Formula & Space group & System & Functional & Remark & Result \\
\hline
trigonal Zr$_5$SSe$_9$ & No. 156 & - & PET-OMAD-S+D3(BJ) (machine-learned potential) & - & volume 22.3 A^3/atom \\
rhombohedral Ru$_3$Ir$_2$Cu$_2$ & No. 166 & - & MACE-MPA-0 (machine-learned potential) & - & formation energy per atom 0.15 eV/atom \\
orthorhombic Ag$_2$CuPS$_4$ & No. 39 & - & MACE-MPA-0 (machine-learned potential) & - & formation energy per atom -0.22 eV/atom \\
monoclinic PbMg$_2$Se$_3$ & No. 11 & - & PBEsol & - & volume 23.0 A^3/atom \\
Ni6InO8 & Fm-3m & - & MACE-MPA-0 (machine-learned potential) & - & lowest zone-centre optic mode frequency (negative when imaginary) 106.0 1/cm \\
CuMo8 & I4/mmm & - & PET-OMAD-S (machine-learned potential) & - & volume 15.0 A^3/atom \\
Fe4PtAl2 & R-3m & at 2 GPa & EAM (force field) & - & volume 12.3 A^3/atom \\
cubic LaNi$_4$Ag & No. 216 & - & RPA@r²SCAN & - & formation energy per atom -0.16 eV/atom \\
orthorhombic RuCo$_4$Si$_5$ & No. 65 & - & LDA (VWN) & - & net magnetization 0.12 μ_B/atom \\
rhombohedral Ag$_2$MnSO$_6$ & No. 146 & - & r2SCAN & - & harmonic mean of the directional hole effective masses 3.270 m0; maximum local spin moment 2.817 μB; median of the optical transition energies 5.130 eV \\
rhombohedral Ga$_2$B$_2$P$_3$Sb & No. 160 & +4.5% biaxial strain in the (0001) plane, other dimensions held & LAK & - & harmonic mean of the directional hole effective masses 0.224 m0 \\
monoclinic LiCd$_2$GaSe$_3$S & No. 9 & - & B1WC & doubtful: it includes the strain energy of another functional's geometry & energy difference ΔE with respect to the Cm arrangement having 67% dissimilar-atom pairs 43.23 meV per atom \\
orthorhombic ScNiC$_2$ & No. 38 & - & PBEsol & - & S-wave velocity of the polycrystalline material 4.531 km/s; elastic Debye temperature θ$_D$ 687.8 K \\
triclinic Ag$_2$CdSiSTe$_3$ & No. 1 & P1 order with 50% unlike pairs & r2SCAN & - & electron effective mass 0.14 m0 \\
B5P2AsSb2 & P1 & P1 order with 67% unlike pairs & HSE06 & - & energy per atom referenced to the C2 atomic arrangement 0.803 meV per atom \\
tetragonal CdCoO$_2$ & No. 129 & - & SevenNet-l3i5 (machine-learned potential) & not the ground state & volume 12.1 A^3/atom \\
Ga3AlPAs3 & P3m1 & +1% biaxial strain in the (10-10) plane & r2SCAN & - & computed lowest direct bandgap 1.224 eV \\
monoclinic C$_6$H$_6$O$_4$ & No. 4 & at 1 GPa & r²SCANh & - & computed band gap 4.33 eV \\
trigonal Sn$_5$Te$_7$ & No. 164 & - & rev-vdW-DF2 & - & density of states N(E) averaged over approximately E$_F$ ± 0.4 eV 0.560 states/eV per atom \\
tetragonal WNi$_8$ & No. 139 & +2.4% uniaxial strain along [100] & r2SCAN & - & volume 11.0 A^3/atom \\
Hf5Mn4Cu & P4/mmm & -1.2% uniaxial strain along [110] & HSEsol & - & net magnetization 0.46 μ_B/atom \\
monoclinic Ir$_2$Ga$_5$ & No. 15 & - & r²SCAN+SOC & - & density of states N(E) averaged over approximately E$_F$ ± 0.4 eV 0.173 states/eV per atom \\
Na3CrH6 & C2/m & -1.5% biaxial strain in the (001) plane & SevenNet-l3i5 (machine-learned potential) & - & E(ε) − E(0) 0.817 meV per atom; average in-plane stress (tensile positive) -0.764 GPa \\
tetragonal In$_3$BiTe$_4$ & No. 139 & - & r2SCAN & doubtful & density of states N(E) averaged over approximately E$_F$ ± 0.2 eV 0.503 states/eV per atom \\